Crystal & Space group & Case & Method & Remark & net magnetization [Bohr magnetons per atom] \\
\hline
tetragonal Ge1 Sm1 Ti1 & I4/mmm & - & PBEsol+SOC & - & 2.20 \\
As1 Co1 V1 & - & (110) slab, ~8 Å thick, indexed on the ordered crystal's axes, outermost Co replaced by Ru & PBEsol & - & 0.11 \\
monoclinic O4 Ta1 Ti1(001) slab & P2/c & 5.0 Å thin film & r²SCAN+rVV10 & - & 0.17 \\
NpPd2Si2 & I4/mmm & (100) surface, 4.0 Å film & HSE06 & not the ground state & 0.83 \\
orthorhombic Co4 Ni1(001) slab & Immm & 18.3 Å thin film & PBEsol & - & 1.43 \\
VCo3 & R-3m & (0001) surface, 19.9 Å film & r²SCAN+rVV10 & doubtful & 0.52 \\
monoclinic Co4 Ni8 Pt1(100) slab & C2/m & 3.9 Å thin film & PBEsol & - & 1.08 \\
monoclinic Ca2 O8 Ru3 & C2/m & - & HSE06 & - & 0.31 \\
tetragonal Co1 Pt2(110) slab & I4/mmm & 7.6 Å thin film & PBEsol & - & 0.88 \\
Al3 Fe2 Mn1 & - & (101) slab, slab thickness ca. 8 Å, Miller indices {310} in the underlying cubic lattice, Cd substitution at the outermost Al positions & r²SCAN & doubtful: the cell isn't fully relaxed & 1.36 \\
tetragonal Br2 Cr1(001) slab & P4$_{2}$/mnm & 9.4 Å thin film & HSE06 & - & 1.33 \\
EuTiO3Cl & C2/m & (100) surface, 9.3 Å film & HSE06 & - & 1.00 \\
orthorhombic Bi1 Cl1 Mn1 S2(010) slab & Pnma & 5.7 Å thin film & LDA & not the ground state & 1.00 \\
cubic Cr2 Mn1 V1(110) slab & F-43m & 10.0 Å thin film & r²SCAN & doubtful: the run may have ended in a false, metastable or unconverged electronic or spin state & 0.89 \\
rhombohedral Fe1 O3 Pb1 & R-3 & atomically thin sheet, 1L nanosheet & r²SCAN+rVV10 & - & 0.80 \\
MnFe2Ni3 & C2/m & (100) surface, 11.1 Å film & r²SCAN+rVV10 & - & 2.02 \\
Ta2VO6 & P42/mnm & (100) surface, 9.5 Å film & HSE06 & not the ground state & 0.33 \\
tetragonal In1 Li1 Mn4 Rh6 & I4/mmm & - & optB88-vdW & - & 1.28 \\
rhombohedral Cr1 Cs1 Se2 & R3m & - & HSE06 & - & 0.75 \\
beta-Co$_{2}$As$_{2}$O$_{7}$(110) slab & - & 9.9 Å thin film & r²SCAN & - & 0.55 \\
GdCuO2 & - & (11-20) film, about 7 Å thick (on the ordered crystal's own axes) & PBEsol & - & 1.75 \\
Mn3Fe3Ni4 & P4/mmm & (110) surface, 6.9 Å film & PBEsol & - & 1.51 \\
monoclinic Cr1 Ge2 Li1 O6(010) slab & C2/c & 8.5 Å thin film & PBEsol & - & 0.30 \\
tetragonal Ag1 Eu1 F1 Se1 & P4/nmm & - & HISS & - & 1.75 \\